Calculated properties

* Al₂CaC₂ [P3̄m1]: HSE06 + SOC ni at 900 K 9.6e+15 cm⁻³
* ordered AgIn₀.₅Al₀.₅O₂ [P3̄m1]: r²SCAN + SOC (remark: The undoped crystal's own electrons and holes change the coefficient by 10 μV/K or more up to 10¹⁸ per cm³ at 900 K, and the second set's often at heavier doping and lower temperature too. Those values hang on the gap, and on giving electrons and holes the same relaxation time. r2SCAN usually makes a gap too narrow. HSE06 gives these bands a gap of 2.03 eV) ni at 900 K 2.2e+17 cm⁻³
* YNiBC [P4/nmm]: HSE06 + SOC ni at room temperature 2.4e+21 cm⁻³, ni at 600 K 2.4e+21 cm⁻³, ni at 900 K 2.4e+21 cm⁻³
* Na₃As [P6₃/mmc]: r²SCAN + SOC (remark: The undoped crystal's own electrons and holes change the coefficient by 10 μV/K or more up to 10¹⁸ per cm³ at 600 K and up to 10¹⁹ at 900 K, and the second set's often at heavier doping and lower temperature too. Those values, of which some even have their sign reversed, hang on the gap, and on giving electrons and holes the same relaxation time. r2SCAN usually makes a gap too narrow. HSE06 gives these bands a gap of 0.66 eV) ni at 600 K 6.7e+16 cm⁻³, ni at 900 K 1e+18 cm⁻³
* BiYS₃ [P2₁/m]: HSE06 + SOC ni at 900 K 1.7e+15 cm⁻³
* In₂Bi₂Se₅ [P3̄m1]: HSE06 + SOC ni at room temperature 3.7e+20 cm⁻³, ni at 600 K 4.3e+20 cm⁻³, ni at 900 K 5.4e+20 cm⁻³
* In₂Zn₃Te₆ [R3]: HSE06 + SOC ni at 900 K 1.1e+16 cm⁻³
* omeiite (OsAs₂): HSE06 + SOC ni at 600 K 1.7e+15 cm⁻³, ni at 900 K 1.7e+17 cm⁻³
* Zr3Pd4Bi2Sb2 [I-42m]: HSE06 + SOC ni at 600 K 4.4e+16 cm⁻³, ni at 900 K 1.3e+18 cm⁻³
* WO₃ [Cmcm]: r²SCAN + SOC ni at 900 K 4.7e+15 cm⁻³
* BaCaMgSbP [Cmc21]: r²SCAN + SOC (remark: The undoped crystal's own electrons and holes change the coefficient by 10 μV/K or more up to 10¹⁸ per cm³ at 900 K, and the second set's often at heavier doping and lower temperature too. Those values hang on the gap, and on giving electrons and holes the same relaxation time. r2SCAN usually makes a gap too narrow. HSE06 gives these bands a gap of 1.19 eV) ni at 600 K 4e+15 cm⁻³, ni at 900 K 1.9e+17 cm⁻³
* Cs2S3 [Cmc21]: r²SCAN + SOC (remark: The undoped crystal's own electrons and holes change the coefficient by 10 μV/K or more up to 10¹⁸ per cm³ at 900 K, and the second set's often at heavier doping and lower temperature too. Those values hang on the gap, and on giving electrons and holes the same relaxation time. r2SCAN usually makes a gap too narrow. HSE06 gives these bands a gap of 2.41 eV; The holes are so heavy that they may hop rather than move in bands, which the calculation assumes) ni at 900 K 1.4e+16 cm⁻³
* SrLaAsTe [R3m]: HSE06 + SOC ni at 600 K 8.1e+14 cm⁻³, ni at 900 K 6.4e+16 cm⁻³
* ordered CdTe₀.₇₅Se₀.₂₅ [R3m]: HSE06 + SOC ni at 600 K 1.4e+15 cm⁻³, ni at 900 K 5.3e+16 cm⁻³
* ordered CdTe₀.₇₅S₀.₂₅ [Pmm2]: HSE06 + SOC ni at 600 K 1.5e+14 cm⁻³, ni at 900 K 1.4e+16 cm⁻³
* Bi2Sn3Se6 [R-3m]: r²SCAN + SOC (remark: The undoped crystal's own electrons and holes change the coefficient by 10 μV/K or more up to 10¹⁹ per cm³ at 300 K, up to 10²⁰ at 600 K and up to 10²⁰ at 900 K, and the second set's often at heavier doping and lower temperature too. Those values hang on the overlap, and on giving electrons and holes the same relaxation time. r2SCAN can close a real gap. HSE06 gives these bands a gap of 0.06 eV) ni at room temperature 1.6e+19 cm⁻³, ni at 600 K 5.5e+19 cm⁻³, ni at 900 K 1.1e+20 cm⁻³
* InScS₂ [R3m]: r²SCAN + SOC (remark: The undoped crystal's own electrons and holes change the coefficient by 10 μV/K or more up to 10¹⁸ per cm³ at 600 K and up to 10¹⁹ at 900 K, and the second set's often at heavier doping and lower temperature too. Those values hang on the gap, and on giving electrons and holes the same relaxation time. r2SCAN usually makes a gap too narrow. HSE06 gives these bands a gap of 0.88 eV) ni at room temperature 8.7e+14 cm⁻³, ni at 600 K 3.7e+17 cm⁻³, ni at 900 K 4e+18 cm⁻³
* InZnBiS₄ [Imma]: HSE06 + SOC ni at 900 K 4.8e+16 cm⁻³
* MoN₂ [P6₃/mmc]: HSE06 + SOC ni at 900 K 1.9e+16 cm⁻³
* GaAgTe₂ [P4̄m2]: r²SCAN + SOC (remark: The undoped crystal's own electrons and holes change the coefficient by 10 μV/K or more up to 10¹⁹ per cm³ at 300 K, up to 10¹⁹ at 600 K and up to 10²⁰ at 900 K, and the second set's often at heavier doping and lower temperature too. Those values, of which some even have their sign reversed, hang on the gap, and on giving electrons and holes the same relaxation time. r2SCAN usually makes a gap too narrow. HSE06 gives these bands a gap of 0.31 eV) ni at room temperature 8.5e+17 cm⁻³, ni at 600 K 6.9e+18 cm⁻³, ni at 900 K 2.1e+19 cm⁻³
* TaP [I41md]: HSE06 + SOC ni at room temperature 3.6e+19 cm⁻³, ni at 600 K 7.8e+19 cm⁻³, ni at 900 K 1.5e+20 cm⁻³
* SnPd₅Si [P4/mmm]: r²SCAN + SOC (remark: The undoped crystal's own electrons and holes change the coefficient by 10 μV/K or more up to 10²⁰ per cm³ at 300 K, up to 10²¹ at 600 K and up to 10²¹ at 900 K, and the second set's often at heavier doping and lower temperature too. Those values hang on the overlap, and on giving electrons and holes the same relaxation time) ni at room temperature 1.7e+21 cm⁻³, ni at 600 K 1.8e+21 cm⁻³, ni at 900 K 1.9e+21 cm⁻³
* Ba4Bi2O9 [P-1]: r²SCAN + SOC (remark: The undoped crystal's own electrons and holes change the coefficient by 10 μV/K or more up to 10¹⁸ per cm³ at 900 K, and the second set's often at heavier doping and lower temperature too. Those values hang on the gap, and on giving electrons and holes the same relaxation time. r2SCAN usually makes a gap too narrow. HSE06 gives these bands a gap of 2.25 eV; The holes are so heavy that they may hop rather than move in bands, which the calculation assumes) ni at 900 K 8.3e+16 cm⁻³
* GaBe₂CuTe₄ [I4̄2m]: r²SCAN + SOC (remark: The undoped crystal's own electrons and holes change the coefficient by 10 μV/K or more up to 10¹⁸ per cm³ at 900 K, and the second set's often at heavier doping and lower temperature too. Those values hang on the gap, and on giving electrons and holes the same relaxation time. r2SCAN usually makes a gap too narrow. HSE06 gives these bands a gap of 1.37 eV) ni at 600 K 4.1e+15 cm⁻³, ni at 900 K 1.6e+17 cm⁻³